At the PBE level, Ta2Nb4C3N3 (Pc) (2 + 2 superlattice) shows an average distance d_avg from N to the 6 nearest atoms of 2.254 Å and an average distance d_avg from C to the 6 nearest atoms of 2.251 Å. At the PBE level, monoclinic ordered Hf0.5Ti0.5N (C2/m) shows an average distance d_avg from N to the 6 nearest atoms of 2.208 Å.